{"formula": "C6Hf2Ta3V", "sg": "C2/m, no. 12", "xc": "LDA", "remark": "doubtful: it includes the strain energy of another functional's geometry", "E_f [eV per atom]": -0.8}
{"formula": "PtSe6Sn2", "sg": "P-31m, no. 162", "xc": "r²SCAN+rVV10", "E_f [eV per atom]": -0.5}
{"formula": "S2SbSnY4", "sg": "P2/m, no. 10", "xc": "LDA", "E_f [eV per atom]": -1.7}
{"formula": "Fe3IrRu5", "sg": "Imm2, no. 44", "xc": "PBEsol", "E_f [eV per atom]": 0.1}
{"formula": "C2Sc5Y", "sg": "C2/m, no. 12", "xc": "r²SCAN-L", "remark": "doubtful: it includes the strain energy of another functional's geometry", "E_f [eV per atom]": -0.4}
{"formula": "Fe2PdTi3", "sg": "P4/mmm, no. 123", "xc": "r²SCAN+rVV10", "E_f [eV per atom]": -0.3}
{"formula": "GaIn2P2Sb", "sg": "I-4m2, no. 119", "xc": "PET-MAD-S 1.6+D3(BJ) (machine-learned potential)", "E_f [eV per atom]": -0.3}
{"formula": "BeCdP4SiSn", "sg": "I-4, no. 82", "xc": "PET-OMat-S+D3(BJ) (machine-learned potential)", "E_f [eV per atom]": -0.2}
{"formula": "Hf2NbTe6", "sg": "C2/m, no. 12", "xc": "OFR2", "remark": "doubtful: it includes the strain energy of another functional's geometry", "E_f [eV per atom]": -0.7}
{"formula": "YNbSi", "sg": "I4/mmm", "xc": "HSE06", "remark": "doubtful: it includes the strain energy of another functional's geometry", "E_f [eV per atom]": -0.7}
{"formula": "CrCsH6MgRb", "sg": "P3m1, no. 156", "xc": "LAK", "E_f [eV per atom]": -0.3}
{"formula": "As4HgIn4Se", "sg": "R3m, no. 160", "xc": "SCAN+rVV10", "E_f [eV per atom]": -0.3}
{"formula": "Ga2VZr6", "sg": "P-62m, no. 189", "xc": "optB88-vdW", "remark": "doubtful: it includes the strain energy of another functional's geometry", "E_f [eV per atom]": -0.3}
{"formula": "Sc6Zn7", "sg": "R-3m", "xc": "PBEsol", "E_f [eV per atom]": -0.3}
{"formula": "As3Ba2Li4P", "sg": "Amm2, no. 38", "xc": "r2SCAN", "E_f [eV per atom]": -1.0}
{"formula": "Mg5S3TeSe", "sg": "Imm2", "xc": "r2SCAN", "E_f [eV per atom]": -1.5}
{"formula": "AgCsS3Te", "sg": "P2_1/c, no. 14", "xc": "r2SCAN", "remark": "doubtful: it includes the strain energy of another functional's geometry", "E_f [eV per atom]": -0.5}
{"formula": "Hf2PtSe4Te2", "sg": "Cm, no. 8", "xc": "rVV10", "E_f [eV per atom]": -0.8}
{"formula": "GeLa2SiZn2", "sg": "C2/m, no. 12", "xc": "PBEsol", "E_f [eV per atom]": -0.7}
{"formula": "Co3Cu", "sg": "P3m1, no. 156", "xc": "SCAN+rVV10", "remark": "doubtful: it includes the strain energy of another functional's geometry", "E_f [eV per atom]": 0.0}
{"formula": "CuAsO2", "sg": "P-1", "case": "sheet, 1 layer", "xc": "HSE06+D3(BJ)", "remark": "doubtful: it includes the strain energy of another functional's geometry", "E_f [eV per atom]": -0.6}
{"formula": "Fe4Pd5", "sg": "I4/mmm, no. 139", "xc": "HSE06", "remark": "doubtful: it includes the strain energy of another functional's geometry", "E_f [eV per atom]": -0.3}
{"formula": "Pt2AgAuGa4", "sg": "Pm", "xc": "SevenNet-l3i5 (machine-learned potential)", "E_f [eV per atom]": -0.4}
{"formula": "Hf3S4Se6Ti2", "sg": "Cm, no. 8", "xc": "r²SCAN+D3(BJ)", "E_f [eV per atom]": -1.6}
{"formula": "BrF2K3", "sg": "Immm, no. 71", "xc": "HSE06", "E_f [eV per atom]": -2.5}
{"formula": "Al5Rh2", "sg": "P6_3/mmc, no. 194", "xc": "BLYP", "remark": "doubtful: it includes the strain energy of another functional's geometry", "E_f [eV per atom]": -0.8}
{"formula": "AsBaBiCaCd", "sg": "Cmc2_1, no. 36", "xc": "LDA", "remark": "doubtful: it includes the strain energy of another functional's geometry", "E_f [eV per atom]": -0.9}
{"formula": "AlGaHf2Pt12", "sg": "I4/mmm, no. 139", "xc": "rev-vdW-DF2", "remark": "doubtful: it includes the strain energy of another functional's geometry", "E_f [eV per atom]": -0.9}
{"formula": "Ba3Lu4O9", "sg": "R3, no. 146", "xc": "PBEsol", "E_f [eV per atom]": -3.3}
{"formula": "AuFe2Pd3", "sg": "P4/mmm, no. 123", "xc": "HSE06", "remark": "doubtful: it includes the strain energy of another functional's geometry", "E_f [eV per atom]": -0.3}
{"formula": "Nb4WMo5", "sg": "P4/mmm", "xc": "PBEsol", "E_f [eV per atom]": -0.1}
{"formula": "NbPTi2", "sg": "Cmcm, no. 63", "xc": "HSE06", "E_f [eV per atom]": -0.9}